Calculated properties

MS1 gives ZrVCo in Imma a ΔH$_{f}$ of -0.25 eV per atom.